Task: estimate the r2SCAN with HSE06 band edges result for N on O's site in Ca5Ge3O11 (P-1) (site 2i at 0.37 0.34 0.42).
Answer: E(+1/0) - E_VBM 0.01 eV, donor ionization energy (+1/0) 5.18 eV, acceptor ionization energy (0/-1) 1.60 eV and E_CBM - E(0/-1) 3.59 eV

Q: What does r²SCAN give for the Cl-vacancy pair (Cl_S–V_S) in cubic zinc(II) sulfide?
A: The E(+3/+1) - E_VBM is 0.64 eV.

Task: estimate the r²SCAN result for the Ge-N pair (Ge_La–N_O) in hexagonal lanthanum(III) oxide (P3̄m1) (remark: Ge_La–N_O(+6) may not be converged; Ge_La–N_O(+5) may not be converged).
Answer: E(+6/+5) - E_VBM 0.38 eV

Q: What does r2SCAN with HSE06 band edges give for a Cl dopant on an O site in orthorhombic Ba₃Sc(CO₃)F₇ (Cmcm) (8g (0.1, 0.59, 0.25)) (remark: further charges may be stable)?
A: The E(+1/-1) - E_VBM is 3.76 eV and the E_CBM - E(+1/-1) is 3.39 eV.

Task: estimate the HSE06 result for a native As interstitial in orthorhombic Mg₂AsN₃ (Cmc2₁) (remark: further charges may be stable).
Answer: E(+3/+1) - E_VBM 1.63 eV, E_CBM - E(+3/+1) 2.47 eV, E(+1/-1) - E_VBM 2.65 eV and E_CBM - E(+1/-1) 1.45 eV

Task: estimate the DD-RSH-CAM result for P vacancy in YZnPO (R-3m).
Answer: E(+1/0) - E_VBM 1.49 eV and donor ionization energy (+1/0) 0.79 eV

Q: What does r²SCAN give for the vacancy-vacancy pair (V_Hf–V_O) in monoclinic hafnium dioxide (remark: the host may rearrange around v_Hf–v_O(0))?
A: The E(0/-2) - E_VBM is 0.83 eV.

Task: estimate the DD-RSH-CAM result for an O vacancy in collinsite (Ca₂Mg(PO₄)₂·2H₂O) (2i Wyckoff site with reduced coordinates (0.07, 0.95, 0.28)) (remark: further charges may be stable).
Answer: E(+2/0) - E_VBM 4.60 eV and E_CBM - E(+2/0) 5.31 eV